{"compound": "beta-Si₃N₄", "system": "complex formed by a Mg-on-Si substitution and a C-on-N substitution, charge 0, spin 1/2, on the N site with 3 Si at a mean 1.73 Å, about C1 symmetry, nucleus: N with 3 Si at 1.71 to 1.72 Å, 2.56 Å from the atom with the most spin", "method": "HSE06", "isotropic hyperfine parameter A_iso of ¹⁴N [MHz]": 3.62, "¹⁴N dipolar HFCC A_dip (A∥ = A_iso + 2A_dip) [MHz]": 2.57, "C_Q(¹⁴N) [MHz]": -1.90, "asymmetry parameter of the electric-field-gradient (EFG) tensor": 0.14, "net spin within the atom's Voronoi cell [electrons]": 0.043, "l = 0 projected spin population in the atom's PAW sphere [electrons]": 0.002}
{"compound": "GaN", "system": "complex formed by interstitial N and a Mn-on-Ga substitution, charge 0, spin 5/2, about C1 symmetry, nucleus: N with 1 N at 1.30 Å, 2 Ga at 1.96 to 1.98 Å and 1 Mn at 2.01 Å, part of the defect, 2.01 Å from the atom with the most spin", "method": "HSE06", "remark": "a state with opposed spins is lower; not HSE06's ground state", "isotropic hyperfine parameter A_iso of ¹⁴N [MHz]": 0.16, "¹⁴N dipolar HFCC A_dip (A∥ = A_iso + 2A_dip) [MHz]": 2.95, "C_Q(¹⁴N) [MHz]": -1.90, "asymmetry parameter of the electric-field-gradient (EFG) tensor": 0.79, "net spin within the atom's Voronoi cell [electrons]": 0.123, "l = 0 projected spin population in the atom's PAW sphere [electrons]": 0.001}
{"compound": "AlN", "system": "complex formed by a Si-on-Al substitution and an O-on-N substitution, charge -1, spin 1/2, about Cs symmetry, nucleus: N with 3 Al at 1.88 to 1.91 Å and 1 Si at 1.96 Å, 1.96 Å from the atom with the most spin, mean of 2 alike", "method": "DD-PBE0 on HSE06 geometries", "isotropic hyperfine parameter A_iso of ¹⁴N [MHz]": 35.1, "¹⁴N dipolar HFCC A_dip (A∥ = A_iso + 2A_dip) [MHz]": 1.98, "C_Q(¹⁴N) [MHz]": 1.04, "net spin within the atom's Voronoi cell [electrons]": 0.053}
{"compound": "BN", "space_group": "F-43m", "system": "vacancy of B next to interstitial H, charge -1, spin 1/2, about Cs symmetry, nucleus: N with 4 B at 1.56 to 1.58 Å, 2.43 Å from the atom with the most spin, mean of 2 alike", "method": "HSE06", "isotropic hyperfine parameter A_iso of ¹⁴N [MHz]": 7.91, "¹⁴N dipolar HFCC A_dip (A∥ = A_iso + 2A_dip) [MHz]": 2.81, "C_Q(¹⁴N) [MHz]": 0.21, "asymmetry parameter of the electric-field-gradient (EFG) tensor": 0.04, "net spin within the atom's Voronoi cell [electrons]": 0.044, "l = 0 projected spin population in the atom's PAW sphere [electrons]": 0.003}
{"compound": "orthorhombic Si₂N₂O", "space_group": "Cmc2₁, #36", "system": "Co-on-Si substitution, charge -2, spin 3/2, about C1 symmetry, nucleus: N with 2 Si at 1.65 Å and 1 Co at 1.96 Å, 1.96 Å from the atom with the most spin, the lower in isotropic coupling's size of 2 such", "method": "PBEsol on HSE06 geometries", "isotropic hyperfine parameter A_iso of ¹⁴N [MHz]": 5.49, "¹⁴N dipolar HFCC A_dip (A∥ = A_iso + 2A_dip) [MHz]": 0.97, "net spin within the atom's Voronoi cell [electrons]": 0.094}
{"compound": "cubic Y₂O₃", "space_group": "Ia3̄, #206", "system": "complex formed by a N-on-O substitution and a F-on-O substitution, charge +1, spin 1/2, about C1 symmetry, nucleus: N with 4 Y at 2.31 to 2.48 Å, part of the defect and with the most spin", "method": "DD-PBE0 on HSE06 geometries", "isotropic hyperfine parameter A_iso of ¹⁴N [MHz]": 13.3, "¹⁴N dipolar HFCC A_dip (A∥ = A_iso + 2A_dip) [MHz]": 36.0, "C_Q(¹⁴N) [MHz]": 6.52, "net spin within the atom's Voronoi cell [electrons]": 0.868}
{"compound": "HfO2", "space_group": "Pca21", "system": "N on O's site next to N on O's site, charge -1, spin 1/2, on the O site with 3 Hf at a mean 2.10 Å and the O site with 4 Hf at a mean 2.18 Å, about C1 symmetry, nucleus: N with 4 Hf at 2.08 to 2.17 Å, part of the defect, 2.77 Å from the atom with the most spin", "method": "DD-PBE0 on HSE06 geometries", "remark": "this charge is never the stable one; the electron may be partly the host's own", "isotropic hyperfine parameter A_iso of ¹⁴N [MHz]": 8.44, "¹⁴N dipolar HFCC A_dip (A∥ = A_iso + 2A_dip) [MHz]": 3.52, "C_Q(¹⁴N) [MHz]": 1.20, "net spin within the atom's Voronoi cell [electrons]": 0.066}
{"compound": "beta-Ga₂O₃", "space_group": "C2/m, #12", "system": "complex formed by a N-on-O substitution and a Li-on-Ga substitution, charge +2, spin 1/2, on the Ga site with 4 O at a mean 1.84 Å and the O site with 3 Ga at a mean 1.87 Å, about C1 symmetry, nucleus: N with 2 O at 1.33 to 1.34 Å, 1 Ga at 2.06 Å and 1 Li at 2.15 Å, part of the defect and with the most spin", "method": "HSE06", "isotropic hyperfine parameter A_iso of ¹⁴N [MHz]": 44.3, "¹⁴N dipolar HFCC A_dip (A∥ = A_iso + 2A_dip) [MHz]": 34.6, "C_Q(¹⁴N) [MHz]": 4.41, "asymmetry parameter of the electric-field-gradient (EFG) tensor": 0.62, "net spin within the atom's Voronoi cell [electrons]": 0.564, "l = 0 projected spin population in the atom's PAW sphere [electrons]": 0.022}